DFT results

AlN(10-10) with Al-NH2 and N-H surface groups, one on each top Al and N atom, reaction N-AlCl2* + NH3 → N-AlCl(NH2)* + HCl (co-reactant's ligand exchange; following N-H* + AlCl3 → N-AlCl2* + HCl; the grafted Al is bonded to one N and two NH2 of the surface), surface cell area 0.93 nm²
functional: r2SCAN+rVV10
interatomic distance of the newly created Al-N bond in the reaction product: 1.85 Å

β-Si3N4(0001) terminated with 6.0 NH2 and 6.0 NH groups per nm², reaction N-H* + AlMe2(OiPr) → N-AlMe2* + iPrOH (first ligand exchange), 1.50 nm² surface cell
functional: r2SCAN+rVV10
Al–N interatomic distance for the new bond in the product structure: 1.78 Å

NH2- and H-passivated Si(100)-2×1 with one of each per dimer, lined up on opposite sides of the dimer row, reaction N-H* + AlMe2(OiPr) → N-AlMe(OiPr)* + CH4 (first ligand exchange), 1.18 nm² surface cell
functional: r2SCAN+rVV10
Al–N interatomic distance for the new bond in the product structure: 1.78 Å